DFT results

| formula | space group | theory | remark | result |
|---|---|---|---|---|
| AlHf2Ti | P4/mmm | r2SCAN | - | mass density 9.269 g cm⁻³; average nearest-neighbor distance ⟨d_NN⟩ 2.989 Å; a 3.038 Å; lattice parameter c 8.380 Å; mean bond length between the Al site and its 12 nearest neighbours 2.997 Å |
| intermetallic VPd2Al | #225 | r2SCAN | not the ground state | mass density 8.241 g cm⁻³; average nearest-neighbor distance ⟨d_NN⟩ 2.670 Å; a 6.165 Å; mean bond length between the Pd site and its 8 nearest neighbours 2.670 Å |